Calculated properties

With PBEsol on HSE06 geometries, we obtain for a Ga dangling bond (backed by three N) with added Cl (charge +2; 0.1 Å into the amorphous SiO2 from the interface at the Ga face (0001) of GaN; nearest its centre are Cl at 1.3 Å, Ga at 1.3 Å and N at 2.1 Å) in a stack of SiO₂/GaN stack with interfaces on the polar GaN faces (remark: atoms' shifts narrowly missed their lab check; one small model of the interface; the passivant doesn't stay bonded at the defect; the defect has rebonded away from its first site) a defect-induced initial-state ΔEB(Ga 2p) for one atom at a distance of 2.8 Å from the defect center of 1.79 eV, a defect-induced initial-state ΔEB(N 1s) for one atom at a distance of 2.9 Å from the defect center of 1.30 eV, a defect-induced initial-state ΔEB(O 1s) for one atom at a distance of 3.1 Å from the defect center of 1.44 eV, a defect-induced initial-state ΔEB(Ga 2p) for one atom at a distance of 3.1 Å from the defect center of 0.69 eV, a defect-induced initial-state ΔEB(Si 2p) for one atom at a distance of 3.4 Å from the defect center of 1.77 eV and a defect-induced Ga 2p core-level binding energy shift (initial-state approximation, single atom at 3.8 Å from the defect centre, lower-valued of 2 groups there) of 0.77 eV.
Calculations on an O vacancy with added 2 H (charge +4; 1.9 Å into the amorphous InGaZnO4 from the interface; nearest its centre are Ga at 1.2 Å, O at 1.3 Å and H at 1.5 Å) in a stack of non-crystalline Al₂O₃ layer over a non-crystalline InGaZnO₄ underlayer with PBEsol on HSE06 geometries (remark: atoms' shifts narrowly missed their lab check; one small model of the interface; includes a wider rearrangement of the stack; atoms move off their sites; the passivant doesn't stay bonded at the defect) yield a defect-induced initial-state ΔEB(Ga 2p) for one atom at a distance of 1.2 Å from the defect center of 1.81 eV, a defect-induced initial-state ΔEB(O 1s) for one atom at a distance of 1.3 Å from the defect center of 2.37 eV, a defect-induced initial-state ΔEB(O 1s) for one atom at a distance of 2.1 Å from the defect center of 2.42 eV, a defect-induced initial-state ΔEB(O 1s) for one atom at a distance of 2.5 Å from the defect center of 0.93 eV, a defect-induced initial-state ΔEB(O 1s) for one atom at a distance of 2.8 Å from the defect center of 0.71 eV and a defect-induced initial-state ΔEB(Zn 2p) for one atom at a distance of 3.1 Å from the defect center of 0.63 eV.